At the HSE06 level, oxygen vacancy near the Al2O3/GaN(0001) interface (0.8 Å into the amorphous Al2O3 from interface 1, the Ga face, (0001), of GaN against Al2O3, total charge +1, reaction: H in the O vacancy → the vacancy + H on a nearby anion) (remark: one path at one site in one model; not checked against measurements) shows a forward energy barrier of 2.41 eV.
At the HISS level, a dangling bond on an N atom bonded to three Ga, near Si3N4/polar-GaN interfaces (1.0 Å into the GaN from interface 2, the N face, (000-1), of GaN against Si3N4, total charge 0, reaction: among the atoms of N• + H2, a step that breaks N-Si and forms N-H and Si-N) (remark: one path at one site in one model; a more direct path may be much lower; the dangling bond's spin starts on another atom; not checked against measurements) shows a forward energy barrier of 1.08 eV.
According to HISS, oxygen vacancy near the a-HfO2/a-InGaZn4O7 interface (2.9 Å into the amorphous InGaZn4O7 from interface 2, total charge +2, reaction: H in the O vacancy + H on a nearby anion → the vacancy + H2) (remark: one path at one site in one model; the reactants have a lower arrangement; not checked against measurements) has a forward energy barrier of 0.95 eV and a reaction energy (negative = exothermic) of 0.82 eV.
At the r2SCAN+rVV10 level, normal Si-Si bond near the interface between Si(001) and Si4O5N2 (1.0 Å into the Si from interface 1, total charge 0, reaction: Si-Si + H2 → Si-H + H-Si) (remark: one path at one site in one model; not checked against measurements) shows a forward energy barrier of 2.12 eV, a barrier height for the reverse reaction of 1.65 eV and a reaction energy (negative = exothermic) of 0.47 eV.
At the HSE06 level, oxygen vacancy near the a-HfO2/a-In3GaZn2O8 interface (1.4 Å into the amorphous HfO2 from interface 2, total charge 0, reaction: the O vacancy + H2 → 2 H on its cations) (remark: one path at one site in one model; not checked against measurements) shows a forward energy barrier of 0.21 eV, a barrier height for the reverse reaction of 1.31 eV and a reaction energy (negative = exothermic) of -1.10 eV.
At the r2SCAN level, regular O site near the interface between amorphous InGaZnO4 and amorphous Al2O3 on top of it (1.6 Å into the amorphous InGaZnO4 from interface 2, total charge +1, reaction: O-H → H on another O, sought towards the channel's middle) (remark: one path at one site in one model; an end point may not be fully relaxed; may include a change elsewhere in the stack; the reactants have a lower arrangement; not checked against measurements) shows a forward energy barrier of 0.04 eV.
According to r2SCAN, a Si dangling bond (backed by two Si and one Ge) near the interface of HfO2/SiO2 on Si0.75Ge0.25(001) strained to Si (0.4 Å into the Si0.75Ge0.25 from interface 1, the upper (001) face of Si0.75Ge0.25 against SiO2, total charge 0, reaction: Si• + H2 → Si-H + H) (remark: one path at one site in one model; the released atom ends up bonded, not free; a higher saddle may be missing; the same calculation in HSE06 missed its lab check) has a forward energy barrier of 1.40 eV.
At the HSE06 level, a Ga dangling bond (backed by three N) near the interface of Al2O3 on Al0.25Ga0.75N(0001) (0.9 Å into the Al0.25Ga0.75N from interface 1, the Ga face, (0001), of Al0.25Ga0.75N against Al2O3, total charge 0, reaction: Ga-H + H′2 → Ga-H′ + HH′) (remark: one path at one site in one model; not checked against measurements) shows a forward energy barrier of 1.13 eV, a barrier height for the reverse reaction of 1.47 eV and a reaction energy (negative = exothermic) of -0.35 eV.
At the HSE06 level, an O vacancy near the interface of amorphous SiO2 on amorphous InGaZnO4 (6.4 Å into the amorphous InGaZnO4 from interface 1, total charge +1, reaction: H in the O vacancy → the vacancy + H on a nearby anion) (remark: one path at one site in one model; not checked against measurements) shows a forward energy barrier of 1.13 eV, a barrier height for the reverse reaction of 1.05 eV and a reaction energy (negative = exothermic) of 0.09 eV.
At the RPBE level, non-defect Zn-O bond near the interface of a-InGaZn4O7 covered by a-Al2O3 (0.2 Å into the amorphous Al2O3 from interface 1, total charge 0, reaction: Zn-O + H2 → Zn-H + H-O) (remark: one path at one site in one model; not checked against measurements) shows a forward energy barrier of 1.48 eV, a barrier height for the reverse reaction of 0.25 eV and a reaction energy (negative = exothermic) of 1.24 eV.
According to r2SCAN, an O vacancy near the SiO2/Si0.75Ge0.25(001) interface, with Si0.75Ge0.25 strained to Si (0.1 Å into the amorphous SiO2 from interface 1, total charge 0, reaction: Si-Si + HF → Si-F + H-Si) (remark: one path at one site in one model; not checked against measurements) has a forward energy barrier of 1.60 eV, a barrier height for the reverse reaction of 2.90 eV and a reaction energy (negative = exothermic) of -1.30 eV.
At the r2SCAN+rVV10 level, a vacant O site near the interface of the HfO2/SiO2 stack on the (001) face of Si (0.3 Å into the Si from interface 1, the upper (001) face of Si against SiO2, total charge 0, reaction: Si-Si + H2 → Si-H + H-Si) (remark: one path at one site in one model; not checked against measurements) shows a forward energy barrier of 2.36 eV, a barrier height for the reverse reaction of 1.46 eV and a reaction energy (negative = exothermic) of 0.90 eV.
At the r2SCAN level, oxygen vacancy near the a-La2O3/a-SiO2 interface (2.4 Å into the amorphous La2O3 from interface 1, total charge +1, reaction: H in the O vacancy → the vacancy + H on a nearby anion) (remark: one path at one site in one model; may include a change elsewhere in the stack; a lower spin state wasn't relaxed; not checked against measurements) shows a forward energy barrier of 2.38 eV, a barrier height for the reverse reaction of 0.64 eV and a reaction energy (negative = exothermic) of 1.74 eV.
At the r2SCAN level, a silicon dangling bond with two O back-bonds and one Si back-bond near the SiO2/Si(001) interface (model no. 2) (0.9 Å into the amorphous SiO2 from interface 1, total charge 0, reaction: Si• + H2 → Si-H + H) (remark: one path at one site in one model; the same calculation in HSE06 missed its lab check) shows a forward energy barrier of 0.88 eV.
At the r2SCAN level, an O vacancy near the interface of amorphous HfO2 on amorphous InGaZnO4 (6.7 Å into the amorphous InGaZnO4 from interface 2, total charge 0, reaction: the O vacancy + H2 → 2 H on its cations) (remark: one path at one site in one model; may include a change elsewhere in the stack; the reactants have a lower arrangement; not checked against measurements) shows a forward energy barrier of 0.75 eV.
According to HSE06, a Si dangling bond back-bonded to three C atoms near the Al2O3/4H-SiC(0001) interface (0.8 Å into the 4H-SiC from interface 1, the Si face, (0001), of 4H-SiC against Al2O3, total charge 0, reaction: Si• + H2 → Si-H + H) (remark: one path at one site in one model; this method missed its lab check) has a forward energy barrier of 0.56 eV, a barrier height for the reverse reaction of 0.08 eV and a reaction energy (negative = exothermic) of 0.47 eV.
According to HSE06, a Ge dangling bond (backed by three Ge) near the interface of GeO2 on Ge(001) (1.5 Å into the Ge from interface 2, total charge 0, reaction: Ge-H → bare Ge + H in a nearby bond) (remark: one path at one site in one model; not checked against measurements) has a forward energy barrier of 2.03 eV, a barrier height for the reverse reaction of 0.64 eV and a reaction energy (negative = exothermic) of 1.39 eV.
At the r2SCAN+rVV10 level, threefold-coordinated Si atom bonded to two N and one O, close to the Si2N2O/Si(001) interface (3.4 Å into the amorphous Si2N2O from interface 2, total charge 0, reaction: Si-H + HF → Si-F + H2) (remark: one path at one site in one model; the reactants have a lower arrangement; not checked against measurements) shows a forward energy barrier of 1.39 eV and a reaction energy (negative = exothermic) of -0.79 eV.
At the HSE06 level, oxygen vacancy near the a-Al2O3/a-In3GaZn2O8 interface (2.2 Å into the amorphous Al2O3 from interface 1, total charge +1, reaction: H in the O vacancy → the vacancy + H on a nearby anion) (remark: one path at one site in one model; an end point may not be fully relaxed; more than one step, with one saddle converged; the path dips below its start; the reactants have a lower arrangement; not checked against measurements) shows a forward energy barrier of 2.74 eV.
At the RPBE level, a dangling bond on an N atom bonded to three Ga, near SiO2/polar-GaN interfaces (0.8 Å into the GaN from interface 2, the N face, (000-1), of GaN against SiO2, total charge 0, reaction: N-H → bare N + H on a nearby anion) (remark: one path at one site in one model; not checked against measurements) shows a forward energy barrier of 1.25 eV, a barrier height for the reverse reaction of 0.16 eV and a reaction energy (negative = exothermic) of 1.09 eV.
At the HSE06 level, a Ga DB backed by three N atoms near the interface of SiO2 with the polar faces of Al0.25Ga0.75N (0.6 Å into the Al0.25Ga0.75N from interface 1, the metal face, (0001), of Al0.25Ga0.75N against SiO2, total charge 0, reaction: among the atoms of Ga• + HF, a step that breaks O-H and forms O-H) (remark: one path at one site in one model; a more direct path may be much lower; the reactants have a lower arrangement; not checked against measurements) shows a forward energy barrier of 1.21 eV.
At the r2SCAN level, a regular O atom near the interface of amorphous Al2O3 on β-Ga2O3(-201) (2.6 Å into the amorphous Al2O3 from interface 2, total charge +1, reaction: O-H → H on another O, sought towards the channel's middle) (remark: one path at one site in one model; not checked against measurements) shows a forward energy barrier of 0.22 eV.
At the RPBE level, a Si dangling bond (backed by two Si and one Ge, a model of the Pb1 centre) near the interface of SiO2 on Si0.5Ge0.5(001) strained to Si (1.0 Å into the Si0.5Ge0.5 from interface 1, total charge 0, reaction: Si-H → bare Si + H in a nearby bond) (remark: one path at one site in one model; the same calculation in HSE06 missed its lab check) shows a forward energy barrier of 2.39 eV, a barrier height for the reverse reaction of 0.57 eV and a reaction energy (negative = exothermic) of 1.82 eV.
According to HSE06, a C dangling bond back-bonded to three Si atoms near the SiO2/4H-SiC(11-20) interface (0.8 Å into the 4H-SiC from interface 2, total charge 0, reaction: C• + H2 → C-H + H) (remark: one path at one site in one model; this method missed its lab check) has a forward energy barrier of 0.87 eV, a barrier height for the reverse reaction of 0.68 eV and a reaction energy (negative = exothermic) of 0.19 eV.